InGaN2 in I-42d (at 300 K) was studied in DFT-r2SCAN, where its phonon frequency at which cumulative κ<sub>lat</sub> reaches 50% of the total equals 80 cm-1 and its phonon frequency at which cumulative κ<sub>lat</sub> reaches 90% of the total equals 190 cm-1. Conduction-band electrons in orthorhombic Ag<sub>2</sub>GeTe<sub>2</sub>Se in Cmc2<sub>1</sub>, orthorhombic was studied in HSE06 with spin–orbit coupling, where its thermopower S with 1e+18 carriers/cm³ at 600 K equals -308 uV/K, its thermopower S with 1e+19 carriers/cm³ at 600 K equals -152 uV/K, its thermopower S with 1e+20 carriers/cm³ at 600 K equals -107 uV/K and its thermopower S with 1e+21 carriers/cm³ at 600 K equals -65 uV/K.